Simulation summary

AuCd<sub>2</sub>Ga (R3m) by PET-OMAD-S (machine-learned potential) (remark: without LO-TO splitting) → ω<sub>max</sub>(Γ) 149 cm⁻¹
Al<sub>3</sub>Co<sub>6</sub>Cr<sub>2</sub>V (Immm) by r²SCAN → ΔH<sub>f</sub> -0.31 eV atom⁻¹
AuIr<sub>2</sub>Zn<sub>3</sub> (P4/mmm) by GGA-PBEsol → V/N 14.0 Å3/atom
Sn6STe5 (P-3m1) by r²SCAN → V/N 30.9 Å3/atom
Ba<sub>2</sub>O<sub>7</sub>Ta<sub>2</sub> (Imma) by r²SCAN → V/N 14.8 Å3/atom
Cl<sub>4</sub>CsInRb<sub>2</sub> (P2/m) by PET-OMat-S (machine-learned potential) → ΔH<sub>f</sub> -1.81 eV atom⁻¹
GaB3N4 (P-43m) by BEEF-vdW → hole effective mass (harmonic mean over directions) 0.668 m₀, Voigt–Reuss–Hill shear modulus 231.3 GPa, E<sub>VRH</sub> 549.7 GPa, maximum phonon frequency at Γ (simulation cell) 1002 cm⁻¹, alloy formation enthalpy from the F-43m parent compounds GaN and BN 354.2 meV per atom, polycrystalline Poisson's ratio ν (Hill average) 0.188
Sr2CaSnTe4 (P2/m) by HLE17 (remark: doubtful) → electron effective mass 0.32 m₀